Formula  Space group  System  Theory  Remark  Result
Cu3AsS4  I-42m  Sn substituting for As, 1 in 4  HSE06 hybrid DFT  doubtful: it includes the strain energy of another functional's geometry  substitution energy -0.52 eV
trithorium tetranitride  No. 166  point defect V<sub>Th</sub><sup>×</sup> (6-fold site), 28-atom supercell  optB88-vdW  doubtful  net spin moment of the cell 0.307 μB; largest spin moment on one atom 0.023 μB
BaMgAu<sub>2</sub>Zn<sub>2</sub> (10-10) surface  No. 164  15.6-Å-thick slab  HSE06 hybrid DFT  doubtful: it includes the strain energy of another functional's geometry  surface energy 0.91 J/m2
La<sub>4</sub>Si<sub>2</sub>Sb  No. 122  point defect Cu<sub>Si</sub>, sublattice concentration 1/8  r2SCAN+SOC  -  density of states within about 0.4 eV of the Fermi level 0.715 states/eV per atom
dibarium nitride (10-11) surface  No. 166  13.4-Å-thick slab  HSE06 hybrid DFT  -  work function 1.97 eV
SrRu<sub>2</sub>SiP (100) surface  No. 107  8.2-Å-thick slab  PET-MAD-S 1.6 (machine-learned potential)  -  surface energy 1.79 J/m2
In<sub>2</sub>Ga<sub>4</sub>Te<sub>5</sub>Se  No. 8  two-dimensional structure, 2 ML  rVV10  -  mean electron effective mass 0.20 m_e
MnRh<sub>3</sub>Ga<sub>2</sub> (11-20) surface  No. 164  8.5-Å-thick slab  DFT (PBEsol)  -  work function 4.77 eV